DFT results

* GaSiO₃ (space group P3̄1m, #162), V_Si× defect, Si-rich growth conditions: DFT-r2SCAN (remark: ends as Ga on Si's site beside a vacancy of Ga) defect formation energy 11.39 eV
* K₂AuInI₆ (space group R3, #146): r²SCAN+rVV10 EFG Vzz (Au) 42.8 ×10²¹ V/m², EFG asymmetry (Au) 0.00, unsigned quadrupole coupling constant (QCC) of Au 566 MHz, Au NQR frequency ν_NQR (highest line) 283 MHz
* Bi₄GeS₇ (space group Cm, #8), mobile electrons: r²SCAN with spin–orbit coupling (remark: The undoped crystal's own electrons and holes change the coefficient by 10 μV/K or more up to 10¹⁹ per cm³ at 600 K and up to 10¹⁹ at 900 K, and the second set's often at heavier doping and lower temperature too. Those values hang on the gap, and on giving electrons and holes the same relaxation time. r2SCAN usually makes a gap too narrow. HSE06 gives these bands a gap of 0.56 eV) maximum power factor per unit relaxation time (PF/τ) for Seebeck magnitudes ≥ 100 μV/K at 600 K 6.5 ×10¹⁰ W/(m K² s)
* monolayer BiOI contacted by PtTe: r²SCAN+rVV10 with HSE06 band edges (remark: this method failed a lab check: a barrier's change between two contacts, against spectra) electron injection barrier -0.123 eV
* CsB₃H₈ (space group Cmcm, #63), p-type conduction: HSE06 with spin–orbit coupling Seebeck coefficient at 900 K and a carrier concentration of 1e+18 cm⁻³ 844 uV/K, Seebeck coefficient at 900 K and a carrier concentration of 1e+19 cm⁻³ 646 uV/K, Seebeck coefficient at 900 K and a carrier concentration of 1e+20 cm⁻³ 447 uV/K, Seebeck coefficient at 900 K and a carrier concentration of 1e+21 cm⁻³ 247 uV/K
* BaNb₂O₆ (space group Pbam, #55), La_Ba defect, growth conditions most conducive to defect formation: r²SCAN with HSE06 band edges (remark: further charges may be stable) formation energy (EF = Eg/2) -0.90 eV
* monolayer BiOI contacted by In (101): r²SCAN+rVV10 with HSE06 band edges (remark: this method failed a lab check: a barrier's change between two contacts, against spectra) electron injection barrier -0.51 eV
* amorphous Ge5Te66Se29: DFT-r2SCAN dielectric constant κ (static) 21.680
* KBePO₄ (space group Pna2₁, #33), evaluated at temperature T = 300 K: DFT-r2SCAN median velocity of the phonons responsible for heat conduction 2.5 km/s
* Ca₂Pt₃Si (space group R3̄m, #166): DFT-r2SCAN EFG Vzz (Pt) -18.4 ×10²¹ V/m², EFG asymmetry (Pt) 0.88
* CaFe4Si6 (space group I-42m): DFT-r2SCAN Néel temperature TN 95 K, magnetic transition temperature (MFA) 201 K, Curie–Weiss θ -353 K, bandwidth of spin-wave excitations 371 meV, maximum spin-wave velocity 95 km/s, smallest spin wave velocity 53 km/s
* Tl (0001) on top of BaF₂ (110): r²SCAN+rVV10 metal–substrate distance 2.99 Å
* BaSi4O9 (space group P-6c2), C on O's site, site 6k at 0.4 0.26 0.25, in the growth that favours it most: r²SCAN with HSE06 band edges (remark: further charges may be stable) defect formation energy at the valence band maximum (q = +4) -2.89 eV, defect formation energy at the valence band maximum (q = +3) -1.54 eV, defect formation energy at the valence band maximum (q = +2) 0.28 eV
* PuAuBi₂ (space group P4/nmm, #129), 197Au Mössbauer spectrum: r²SCAN+rVV10 quadrupole splitting ΔEQ of Au -0.71 mm/s, EFG Vzz (Au) -6.66 ×10²¹ V/m², EFG asymmetry (Au) 0.00
* CsCo₂S₂ (space group I4/mmm, #139): r²SCAN with spin–orbit coupling magneto-crystalline anisotropy energy density K_MCA -1.01 MJ/m³, E_MAE -0.33 meV per magnetic atom
* Bi₅Ge₂O₁₂ (space group C2/m, #12): DFT-r2SCAN atomic volume 13.9 A^3/atom